Experiment gives CsF (Fm-3m) a band gap of 10.0 eV. We ran rVV10 on rock-salt CsF and found that its calculated Eg is 5.11 eV.
Experiment gives V4O7 (P-1) a band gap of 0.15 eV. We ran BEEF-vdW on Magnéli phase V4O7 and found that its calculated Eg is 0.00 eV.